DFT (r2SCAN) gives C6Nb2Si3Ta [P3m1, #156] a V/N of 12 Å³ per atom. hybrid DFT (HSE06) gives AgAlCuIn3 [I212121, #24] a V/N of 21 Å³ per atom.